At the HSE06 level, BaRhO6I (#149) (5 GPa) (remark: doubtful: two programs disagree under PBEsol) shows an a of 5.159 Å and a ⟨dNN⟩ of 1.971 Å.
At the LDA level, V2PdCu (#123) ([001], [110] shear strain component = +1.5%) shows a near-Fermi-level density of states (DOS, window half-width ≈ 0.2 eV) of 1.009 states/eV per atom and an average electron speed at the Fermi level of 3.076 10⁵ m/s.
According to HSE06+BSE, C5H13Cl3N2Zn (P21) (at 8 GPa) has a binding energy of the first direct exciton of 1.220 eV, an EX (lowest bright state) of 5.976 eV and a n at 589 nm including e–h interaction of 1.855.
According to HSE12, Sr2CoTaO6 (Fm-3m) has a theoretical direct band gap of 4.417 eV and a median optical transition energy of 9.780 eV.
At the r²SCAN+SOC level, Mn4C2PSe (#187) shows a net magnetic moment μ of 1.3 μB per atom.
At the SevenNet-0 (machine-learned potential) level, LaY3Zn3Ga (#160) (R3m chemical order, 25% hetero-pairs) shows a formation energy from the elements of -0.4 eV per atom.
At the HSE06 level, Pb2MoWO8 (#82) shows an effective mass of electrons of 1.04 m_e.
At the r²SCAN level, Nb2Co4Pt3 (P-3m1) (remark: doubtful) shows an orbital magnetic moment of the most magnetic element of 0.054 μ_B.
According to HSE06, GeSnO3 (Pm-3m) has a strong-absorption edge at α = 10 × 10⁴ cm⁻¹ of 4.187 eV, a reflectance at 589 nm of 17.33 %, an Im(ñ) at 589 nm of 0.000, an optical constant n at 193 nm of 1.740 and an Im(ñ) at 193 nm of 2.026.
According to r²SCAN, SrAg2SnS3Se (#1) (-0.75% [010] uniaxial strain) has a theoretical band gap of 0.5 eV.
At the GLLB-SC level, NaFeAlH6 (#149) ((0001) in-plane biaxial strain of +1.5%) (remark: doubtful) shows a hole effective mass (harmonic mean over directions) of 8.173 m_e.
According to r²SCAN, X2-yttrium orthosilicate ((001) in-plane biaxial strain of +2%) has an effective mass of electrons of 0.57 m_e.